formula & case & method & remark & charge transition level ε(+1/-1) below the CBM using the lowest-energy site of each charge state (-1 state restricted to the hydride) [eV] & E_c − E(+1/-1), lowest-energy site for each charge state [eV] \\
\hline
interstitial H in a-InGaZnO₄ at a reduced density of 4.75 g/cm³ & model 1 (168 atoms/cell) & HSE06 (relaxed in HSE06) & a learned potential made the glass; not checked against measurements; the RPA puts such levels lower in energy & -0.39 & -0.12 \\